DFT results

[r2SCAN+D4] monoclinic GeSeS (Pc), (11-1) surface plane (remark: perhaps lowered by a distortion): surface energy σ = 0.4 J/m²
[r2SCAN] monoclinic Hf2TiSnO8 (P2): calculated electronic band gap = 3.7 eV